First-principles data

According to r²SCAN+rVV10, the etch step (*Si)3Si• + FNO(g) → (*Si)3SiF + NO(g) (the dangling bond taking F from FNO) on Si(111) with a monolayer of H (one on each outermost Si atom) (computational cell spanning 1.15 nm² in the surface plane) (remark: this method missed its lab check on barriers; no saddle was found; semilocal DFT tends to lower or remove radicals' barriers) has a ΔE‡ relative to the initial state of the path of 0.00 eV.